Calculated properties

DLPNO-CCSD(T)/CBS//B3LYP-D4 plus ωB97M-V/SMD solvation gives the nucleophilic cleavage by F⁻ of the Si–N bond in the Si(NH2)3-NHSiH3 cluster model of Si3N4 in aqueous media (extra explicit waters: 3, etchant: 1 M, mechanism: associative) (remark: this method missed its lab check) a Gibbs energy of the product complex relative to the separated reactants (25 °C) of 13.0 kJ/mol.